crystal  method  density of electronic states g(E) within roughly 0.2 eV on either side of the Fermi level [states/eV per atom]  free-carrier plasma energy averaged over all directions [eV]  bulk resistivity × MFP, directional mean [10⁻¹⁶ Ω m²]
MgCu4Sn-type Ni4LaMg  r²SCAN  0.909  3.490  12.56